DFT results

Sr3Ni8B8 in P-1
functional: r2SCAN
density: 5.30 g/cm3
E_compound − E_competing phases: 45 meV per atom
cohesive energy: 5.20 eV per atom
DOS at the Fermi level: 0.34 per eV per atom